Task: estimate the GGA-PBEsol result for As<sub>2</sub>FeY<sub>6</sub> (P-62m, hexagonal).
Answer: magnetization M 0.01 μB per atom